DFT (r2SCAN) gives the (10-10) surface of Hf6In2N [P-3m1] a work function of 4.1 eV.